DFT results

PBEsol+DMFT gives Al2 Ni1 Sc1 [Cmcm] a maximum long-time d-shell magnetic moment in the paramagnetic phase of 0.034 μB, a largest unscreened (instantaneous) d-shell local moment of 0.972 μB and a QP mass enhancement of 1.040.

PBEsol+DMFT predicts that Pb2CuS3 [Immm] has a maximum long-time d-shell magnetic moment in the paramagnetic phase of 0.014 μB, a largest unscreened (instantaneous) d-shell local moment of 0.469 μB and a QP mass enhancement of 1.007.

PBEsol+DMFT predicts that Fe1 Mn1 Ni4 [Pmmm] has a maximum long-time d-shell magnetic moment in the paramagnetic phase of 3.369 μB and a largest unscreened (instantaneous) d-shell local moment of 3.566 μB.

PBEsol+DMFT gives A15 Nb3Si [Pm-3n] a maximum long-time d-shell magnetic moment in the paramagnetic phase of 0.155 μB, a largest unscreened (instantaneous) d-shell local moment of 1.727 μB and a QP mass enhancement of 1.111.

PBEsol+DMFT predicts that N1 Nb1 O2 Sr1 [P4mm] ([100], [001] shear strain component = +4.5%) has a maximum long-time d-shell magnetic moment in the paramagnetic phase of 0.000 μB and a largest unscreened (instantaneous) d-shell local moment of 1.455 μB.

PBEsol+DMFT predicts that Fe2 P1 [I4/mcm] has a maximum long-time d-shell magnetic moment in the paramagnetic phase of 0.975 μB, a largest unscreened (instantaneous) d-shell local moment of 1.944 μB and a QP mass enhancement of 2.514.

PBEsol+DMFT predicts that As1 Cu1 V1 [P4/nmm] has a maximum long-time d-shell magnetic moment in the paramagnetic phase of 0.283 μB, a largest unscreened (instantaneous) d-shell local moment of 1.846 μB and a QP mass enhancement of 1.272.

PBEsol+DMFT predicts that As1 Pd1 Sc1 [F-43m] has a maximum long-time d-shell magnetic moment in the paramagnetic phase of 0.000 μB and a largest unscreened (instantaneous) d-shell local moment of 0.776 μB.